DFT results

compound, system, theory, remark, initial-state contribution to the O 1s binding energy shift from the average over O atoms in the defect-free film [eV], "initial-state contribution to the O 1s binding energy shift, referenced to the same atom with no defect present [eV]"
In-Zn-O in the amorphous phase (In:Zn at. ratio 5:1), "O atom (bonded to 3 In; 3.23 Å from the defect) at an O vacancy holding two H (charge 0; as two H on metals; the missing O was bonded to 3 In; nearest metals In at 1.8 Å, In at 2.2 Å, In at 2.3 Å, In at 3.1 Å and In at 3.3 Å)", r²SCAN, not checked against measurements; a learned potential made the glass; includes a lasting rearrangement of the glass; with the core hole its sign may differ, -0.14, 0.18
a-InGaZnO (In:Ga:Zn = 1:1:2), "O atom (bonded to 1 In, 1 Ga and 2 Zn; 3.56 Å from the defect) at interstitial H (charge -1; as a hydroxyl; nearest metals Zn at 2.4 Å, In at 2.6 Å, In at 2.7 Å, Ga at 2.9 Å and Zn at 2.9 Å)", r²SCAN, "not checked against measurements; a learned potential made the glass; it may ionize in a larger cell; metals trap two of the electrons, and in HSE06 such forms are almost never as stable as charge +1; includes a lasting rearrangement of the glass; without the cell's charged background, about 0.2 eV higher per unit of positive charge; with the core hole its sign may differ", 0.45, 0.01
In-Ga-O in the amorphous phase (In:Ga at. ratio 1:1), "O atom (bonded to 3 In and 1 Ga; 3.65 Å from the defect) at an O vacancy (charge 0; the missing O was bonded to 2 In and 2 Ga; nearest metals Ga at 1.3 Å, In at 1.9 Å, In at 2.2 Å, Ga at 2.6 Å and Ga at 3.6 Å)", r²SCAN, not checked against measurements; a learned potential made the glass; with the core hole its sign may differ, 0.23, -0.09
Ga-Zn-O in the amorphous phase (Ga:Zn at. ratio 1:5), "O atom (bonded to 4 Zn; 3.46 Å from the defect) at an O vacancy (charge +2; the missing O was bonded to 4 Zn; nearest metals Zn at 2.1 Å, Zn at 2.6 Å, Zn at 2.7 Å, Zn at 2.8 Å and Zn at 3.4 Å)", r²SCAN, "not checked against measurements; a learned potential made the glass; without the cell's charged background, about 0.2 eV higher per unit of positive charge; with the core hole its sign may differ", 0.24, 0.11